First-principles data

GaBN2 (R3m), at 5 GPa
functional: r²SCAN
ΔV/V: -1.931 %

Si5C3Ge2 (R3m), at a pressure of 10 GPa
functional: GGA-PBEsol
ΔV/V: -6.686 %

cesium palladium carbide (Cs2PdC2) (P-3m1), at a pressure of 0.5 GPa
functional: GGA-PBE
ΔV/V: -2.253 %

Pb2SSe (R-3m), at a pressure of 0.5 GPa
functional: GGA-PBEsol
ΔV/V: -0.839 %